Within DFT-PBEsol, tetragonal (P42/nmc) ZrO2 with La on 3.12% of the cation sites and Ta on 3.12% of the cation sites (stress-free, one quasi-random Zr30LaTaO64 cell) (remark: not checked against measurements) is found to have a mean optical permittivity of 5.58.
Ba- and Ta-codoped o-ZrO₂ (Pca2₁), Ba at 3.12% and Ta at 6.25% of the cation sublattice (cell and ions relaxed to zero stress, single Zr₂₉Ta₂BaO₆₄ SQS cell) was studied in DFT (LDA) (remark: not checked against measurements), where its mean optical permittivity equals 5.55.
Within DFT-PBEsol, monoclinic (P21/c) Hf0.5Zr0.5O2 with La on 12.5% of the cation sites and Nb on 12.5% of the cation sites (stress-free, one quasi-random Hf12Zr12La4Nb4O64 cell) (remark: not checked against measurements) is found to have a mean optical permittivity of 5.35.
Within r2SCAN+rVV10, ZrO₂ with the monoclinic P21/c structure and dual cation substitution by Y (12.5%) and Mo (6.25%) (cell and ions relaxed to zero stress, single Zr₂₆Y₄Mo₂O₆₄ SQS cell) (remark: not checked against measurements) is found to have a mean optical permittivity of 5.02.
monoclinic P21/c Hf₀.₇₅Zr₀.₂₅O₂ with 6.25% cation-site Ga doping and 1.56% of O sites vacant for charge compensation (cell and ions relaxed to zero stress, single Hf₂₃Zr₇Ga₂O₆₃ SQS cell) was studied in DFT-r2SCAN (remark: not checked against measurements), where its mean optical permittivity equals 4.56.
Within r2SCAN+rVV10, tetragonal (P42/nmc) ZrO2 with Ca on 3.12% of the cation sites and compensating vacancies on 1.56% of the O sites (clamped to the polar phase's (111) plane at 0% biaxial strain, in its own lowest orientation, one quasi-random Zr31CaO63 cell) (remark: not checked against measurements) is found to have a mean optical permittivity of 5.04.
Within DFT-PBEsol, t-phase HfO₂ (P42/nmc) with 12.5% Sc (cation-site basis) and 3.12% compensating O vacancies (O-site basis) (film constrained in plane to the (001) net of the polar phase, biaxially strained by -2%, own lowest-energy orientation, alloy modeled by one Hf₂₈Sc₄O₆₂ SQS) (remark: not checked against measurements; the tetragonal cell is distorted, and is tetragonal only on average) is found to have a mean optical permittivity of 5.10.
Within r2SCAN+rVV10, polar orthorhombic (Pca21) Hf₀.₅Zr₀.₅O₂ with Dy on 12.5% of the cation sites and compensating vacancies on 3.12% of the O sites (cell and ions relaxed to zero stress, single Hf₁₄Zr₁₄Dy₄O₆₂ SQS cell) (remark: not checked against measurements) is found to have a mean optical permittivity of 4.75.
Within DFT-HSE06, Ta-doped monoclinic HfO₂ (P21/c) with 12.5% of cation sites doped and charge-compensating cation vacancies on 3.12% of cation sites (cell and ions relaxed to zero stress, single Hf₂₇Ta₄O₆₄ SQS cell) (remark: not checked against measurements) is found to have a mean optical permittivity of 4.33.
Within DFT-HSE06, the tetragonal P42/nmc phase of ZrO₂ with Al (3.12% of cation sites) and Gd (3.12% of cation sites), charge-balanced by vacancies on 1.56% of the O sublattice (cell and ions relaxed to zero stress, single Zr₃₀AlGdO₆₃ SQS cell) (remark: not checked against measurements) is found to have a mean optical permittivity of 4.64.
Within DFT-r2SCAN, the tetragonal P42/nmc phase of ZrO₂ with La (6.25% of cation sites) and Y (6.25% of cation sites), charge-balanced by vacancies on 3.12% of the O sublattice (cell and ions relaxed to zero stress, single Zr₂₈La₂Y₂O₆₂ SQS cell) (remark: not checked against measurements; the tetragonal cell is distorted, and is tetragonal only on average) is found to have a mean optical permittivity of 4.95.
Y-doped m-HfO₂ (P21/c, 6.25% cation substitution, 1.56% of O sites vacant for charge compensation, dopants filling successive cation planes normal to the polar-phase c axis) (Hf₃₀Y₂O₆₃ supercell, zero stress) was studied in DFT-HSE06 (remark: not checked against measurements), where its mean optical permittivity equals 4.20.
tetragonal (P42/nmc) ZrO2 with Ba on 3.12% of the cation sites and compensating vacancies on 1.56% of the O sites (clamped to the polar phase's (001) plane at -1% biaxial strain, in its own lowest orientation, one quasi-random Zr31BaO63 cell) was studied in DFT-r2SCAN (remark: not checked against measurements), where its mean optical permittivity equals 5.03.
tetragonal (P42/nmc) Hf0.5Zr0.5O2 with S on 3.12% of the anion sites (cell and ions relaxed to zero stress, single Hf₁₆Zr₁₆O₆₂S₂ SQS cell) was studied in DFT-HSE06 (remark: not checked against measurements; the tetragonal cell is distorted, and is tetragonal only on average; the cell is held, and may deform if free), where its mean optical permittivity equals 4.67.
tetragonal (P42/nmc) Hf0.5Zr0.5O2 with Mg on 3.12% of the cation sites and compensating vacancies on 1.56% of the O sites (clamped to the polar phase's (111) plane at +1% biaxial strain, in its own lowest orientation, one quasi-random Zr16Hf15MgO63 cell) was studied in DFT-r2SCAN (remark: not checked against measurements; the tetragonal cell is distorted, and is tetragonal only on average), where its mean optical permittivity equals 4.81.
Within DFT (LDA), polar orthorhombic (Pca21) ZrO2 with Ga on 3.12% of the cation sites and Nb on 3.12% of the cation sites (stress-free, one quasi-random Zr30GaNbO64 cell) (remark: not checked against measurements) is found to have a mean optical permittivity of 5.54.